Simulation summary

β-PbF2(111) slab, top Pb atom (originally bonded to 7 F) carrying 2 NMe2 (the surface has 2 F fewer), 1.35 nm² cell | r2SCAN+rVV10 | Bader atomic charge of Pb: 1.43 e | summed ligand Bader charge: -1.14 e | Δz of the Pb atom (positive outward): 0.22 Å | minimum bond length of the Pb atom to the surface: 2.32 Å | number of bonds anchoring the lead atom to the surface that remain: 1